Simulation summary

[PBE] Ag3AuAs4O12 in C2, no. 5 (remark: doubtful: the cell and its end members may not have kept one structure): energy of mixing from AgAsO3 and AuAsO3 in the C2/c structure = 2.175 meV/atom